DFT results

According to HSE06 on r²SCAN geometries, an O atom (bonded to 1 In and 2 Zn; to 2 In and 2 Zn without the defect; 2.80 Å from the defect) at an O vacancy holding one H (charge -1; as H on metal; the missing O was bonded to 1 In, 1 Ga and 1 Zn; nearest metals Zn at 1.8 Å, In at 1.8 Å, In at 2.8 Å, In at 2.9 Å and Ga at 3.1 Å) in amorphous In-Ga-Zn oxide (In:Ga:Zn = 4:2:3) (remark: such values missed their lab check; a learned potential made the glass; metals trap two of the electrons, and in HSE06 such forms are almost never as stable as charge +1) has a quadrupole coupling C_Q of ¹⁷O of -2.52 MHz.
At the r²SCAN with semicore states level, an O atom (bonded to 1 In, 1 Ga and 1 Zn at 1.86 to 2.16 Å) in amorphous In-Ga-Zn-O (In:Ga:Zn = 1:3:2) (melt-quench model no. 3, without defects) (remark: such values missed their lab check; a learned potential made the glass) shows a quadrupole coupling C_Q of ¹⁷O of 5.27 MHz.
At the LAK on r²SCAN geometries level, an O atom (bonded to 3 In and 1 Ga; 2.80 Å from the defect) at an O vacancy holding one H (charge +1; as H on metal; the missing O was bonded to 2 In, 1 Ga and 1 Zn; nearest metals In at 2.0 Å, In at 2.2 Å, Ga at 2.3 Å, Zn at 2.9 Å and Ga at 3.3 Å) in amorphous In-Ga-Zn-O (In:Ga:Zn = 3:1:2) (remark: such values missed their lab check; a learned potential made the glass) shows a quadrupole coupling C_Q of ¹⁷O of -2.62 MHz.
At the LAK on r²SCAN geometries level, an O atom (bonded to 2 Ga and 1 Zn; 3.49 Å from the defect) at an O vacancy holding one H (charge -1; as H on metal; the missing O was bonded to 2 Ga and 1 Zn; nearest metals Ga at 1.4 Å, Zn at 1.5 Å, Ga at 2.1 Å, Zn at 3.1 Å and Ga at 3.3 Å) in amorphous Ga-Zn mixed oxide with a molar Ga-to-Zn ratio of 2:1 (remark: such values missed their lab check; a learned potential made the glass; metals trap two of the electrons, and in HSE06 such forms are almost never as stable as charge +1) shows a quadrupole coupling C_Q of ¹⁷O of 5.10 MHz.
According to LAK on r²SCAN geometries, an O atom (bonded to 3 In and 1 Zn; 2.86 Å from the defect) at interstitial H (charge -1; as a hydroxyl; nearest metals In at 2.6 Å, In at 2.7 Å, In at 2.8 Å, In at 2.9 Å and In at 2.9 Å) in amorphous In-Zn mixed oxide with a molar In-to-Zn ratio of 5:1 (remark: such values missed their lab check; a learned potential made the glass; it may ionize in a larger cell; metals trap two of the electrons, and in HSE06 such forms are almost never as stable as charge +1; includes a lasting rearrangement of the glass) has a quadrupole coupling C_Q of ¹⁷O of 2.49 MHz.
According to r²SCAN, an O atom (bonded to 2 In and 2 Zn; 3.78 Å from the defect) at an O vacancy (charge 0; the missing O was bonded to 1 In and 3 Zn; nearest metals In at 1.7 Å, Zn at 1.8 Å, Zn at 1.9 Å, Zn at 2.3 Å and Zn at 3.4 Å) in amorphous In-Zn oxide (In:Zn = 1:3) (remark: such values missed their lab check; a learned potential made the glass) has a quadrupole coupling C_Q of ¹⁷O of -1.75 MHz and a field-gradient asymmetry η of 0.69.
At the LAK on r²SCAN geometries level, an O atom (bonded to 1 Ga and 2 Zn; 3.06 Å from the defect) at an O vacancy (charge 0; the missing O was bonded to 1 In, 1 Ga and 1 Zn; nearest metals Zn at 1.4 Å, Ga at 1.7 Å, In at 1.9 Å, Zn at 2.8 Å and Zn at 3.4 Å) in amorphous InGaZnO4 of low density (5.53 g/cm³) (remark: such values missed their lab check; a learned potential made the glass) shows a quadrupole coupling C_Q of ¹⁷O of 4.23 MHz.
At the r²SCAN level, an O atom (bonded to 1 Ga and 2 Zn at 1.86 to 1.94 Å) in amorphous In-Ga-Zn-O (In:Ga:Zn = 5:1:3) (melt-quench model no. 2, without defects) (remark: such values missed their lab check; a learned potential made the glass) shows a quadrupole coupling C_Q of ¹⁷O of 5.11 MHz and a field-gradient asymmetry η of 0.48.
According to LAK on r²SCAN geometries, an O atom (bonded to 2 Ga and 1 Zn; 2.95 Å from the defect) at an O vacancy holding one H (charge +1; as H on metal; the missing O was bonded to 1 In, 1 Ga and 1 Zn; nearest metals Ga at 2.0 Å, Zn at 2.3 Å, In at 2.7 Å, Zn at 3.3 Å and Zn at 3.5 Å) in amorphous In-Ga-Zn oxide (In:Ga:Zn = 1:3:6) (remark: such values missed their lab check; a learned potential made the glass; includes a lasting rearrangement of the glass) has a quadrupole coupling C_Q of ¹⁷O of 4.85 MHz.
According to LAK on r²SCAN geometries, an O atom (bonded to 2 Ga and 2 Zn; 3.36 Å from the defect) at interstitial H (charge -1; as a hydroxyl; nearest metals Ga at 2.3 Å, Zn at 2.8 Å, Ga at 3.0 Å, Ga at 3.1 Å and Ga at 3.1 Å) in amorphous Ga-Zn oxide (Ga:Zn = 5:1) (remark: such values missed their lab check; a learned potential made the glass; metals trap two of the electrons, and in HSE06 such forms are almost never as stable as charge +1) has a quadrupole coupling C_Q of ¹⁷O of 2.32 MHz.
According to LAK on r²SCAN geometries, an O atom (bonded to 2 In and 2 Zn; 3.00 Å from the defect) at interstitial H (charge +1; as a hydroxyl; nearest metals Zn at 2.4 Å, Zn at 2.5 Å, In at 2.6 Å, In at 2.7 Å and In at 2.9 Å) in amorphous In-Zn mixed oxide with a molar In-to-Zn ratio of 2:1 (remark: such values missed their lab check; a learned potential made the glass; the sign means little, as η is near 1) has a quadrupole coupling C_Q of ¹⁷O of 0.87 MHz.
According to LAK on r²SCAN geometries, an O atom (bonded to 2 In and 1 Ga at 1.82 to 2.24 Å) in amorphous In-Ga mixed oxide with a molar In-to-Ga ratio of 3:1 (melt-quench model no. 3, without defects) (remark: such values missed their lab check; a learned potential made the glass) has a quadrupole coupling C_Q of ¹⁷O of 4.95 MHz.